* Bi₂Ca₅As (Pnma, orthorhombic): r2SCAN+rVV10 electrons per atom (filled shells, As 4p) 5.0, band centre from the valence band top (filled shells, As 4p) -2.40 eV
* TcLa₆Cl₁₀ (P1, triclinic): r2SCAN+rVV10 electrons per atom (filled shells, Cl 3p) 5.4, band centre from the valence band top (filled shells, Cl 3p) -5.69 eV